First-principles data

| formula | system | functional | remark | share of the named motion in the band [%] |
|---|---|---|---|---|
| α-cristobalite SiO2(101) with 4.9 single silanols per nm² | band of the bend of SiH bonded to two N and O (mixed with the torsion of OH bonded to Si; the lower in wavenumber of 2 such; one mode per cell) at the reacting site after the step Hf-O-H* + SiH(NMe2)3 → Hf-O-SiH(NMe2)2* + HNMe2 (earlier: HfCl4 binds at O-H and loses Cl as HCl, then H2O replaces the grafted group's Cl with OH, releasing HCl (three times)), 1.6 nm² cell | r2SCAN+rVV10 | the product may have lower forms | 53 |